DFT results

wurtzite GaN (P63mc), Li on Ga's site next to interstitial H, charge -1 by r²SCAN (remark: such values missed their lab check) -> defect-induced change in the 1s binding energy of one nitrogen atom 1.9 Å from the center of the defect (initial-state model, relative to the perfect crystal) 0.05 eV, initial-state contribution to the N 1s XPS binding-energy shift from the pristine crystal, averaged over 3 atoms 2.1 Å from the defect centre -1.40 eV, defect-induced change in the 1s binding energy of one nitrogen atom 3.4 Å from the center of the defect (initial-state model, relative to the perfect crystal) -0.37 eV